First-principles data

Compound, Symmetry, Method, Average volume per atom [Å3/atom]
Mo₃Mn₈Si₈, "Pnma, No. 62", r2SCAN, 12.9